Simulation summary

Within r²SCAN with half a core hole, an O atom (of a hydroxyl; neighbours Ga at 2.01 Å (which has 5 O), Zn at 2.01 Å (4 O), Zn at 2.10 Å (5 O); H at 0.971 Å; 0.97 Å from the defect) at interstitial H (charge +1; as a hydroxyl; nearest metals Ga at 2.4 Å, Zn at 2.4 Å, Zn at 2.5 Å, Zn at 2.8 Å and Ga at 2.9 Å) in InGaZnO4 with an amorphous structure (spectrum broadened by 1 eV, photon energies calibrated using the experimental ZnO peak) (remark: such values missed their lab check; a learned potential made the glass) is found to have a leading-edge position of the O K-edge XAS at σ_abs = 0.25 Mb of 534.50 eV, a center of gravity of the O K-edge absorption from 528 to 548 eV of 540.43 eV and an energy of the sole O K-edge XANES peak of 540.1 eV.